GGA-PBEsol run on TiO2 (Pnma) finished: directionally averaged hole effective mass (harmonic mean) = 2.848 m0 [measured: TiO2 (anatase, I41/amd): hole mass = 0.8 m_e]
AM05 run on BaSi4O9 (C2, monoclinic) (remark: doubtful) finished: directionally averaged hole effective mass (harmonic mean) = 2.077 m0
r2SCAN meta-GGA run on KIrS2 (potassium iridium sulfide) (P-3m1, trigonal) finished: directionally averaged hole effective mass (harmonic mean) = 0.955 m0, Voigt–Reuss–Hill shear modulus = 43.71 GPa, aggregate Young's modulus Y (VRH) = 110.6 GPa, elastic constant C11 = 167.8 GPa, elastic constant C12 = 57.90 GPa
r2SCAN meta-GGA run on C26H18N4Ni (Cmc21), at 1.5 GPa finished: directionally averaged hole effective mass (harmonic mean) = 2.979 m0
DFT-LDA run on K2TiBr4I2 (C2/m, monoclinic) finished: directionally averaged hole effective mass (harmonic mean) = 0.726 m0
rev-vdW-DF2 run on C15H7Cl2N4O2 (P21/c, monoclinic), P = 2 GPa finished: directionally averaged hole effective mass (harmonic mean) = 0.840 m0
r2SCAN meta-GGA run on RbKC2 (rubidium potassium carbide) (P-1, triclinic) (remark: doubtful) finished: directionally averaged hole effective mass (harmonic mean) = 5.297 m0
MVS run on OsO4 (I-42m), at 2 GPa (remark: doubtful) finished: directionally averaged hole effective mass (harmonic mean) = 4.407 m0
r2SCAN meta-GGA run on PbHfS3 (lead hafnium sulfide) (R3c, rhombohedral), under biaxial strain of -2.4% in the (0001) plane finished: directionally averaged hole effective mass (harmonic mean) = 0.632 m0, E_strained − E_unstrained = 12.95 meV atom⁻¹, mean in-plane stress σ_∥ (positive = tensile) = -3.596 GPa
DFT-LDA run on TiSnPtS6 (P3m1) (remark: doubtful: the gap is so narrow that the bands may be inverted) finished: directionally averaged hole effective mass (harmonic mean) = 1.443 m0
r2SCAN meta-GGA run on Ge6SnSi3C6 (Pm, monoclinic), under biaxial strain of +2% in the (001) plane finished: directionally averaged hole effective mass (harmonic mean) = 0.404 m0, mean in-plane stress σ_∥ (positive = tensile) = 6.767 GPa
r2SCAN meta-GGA run on Ta3NbSn2Se12 (tantalum niobium tin selenide) (P1, triclinic) (remark: doubtful: the gap is so narrow that the bands may be inverted) finished: directionally averaged hole effective mass (harmonic mean) = 0.310 m0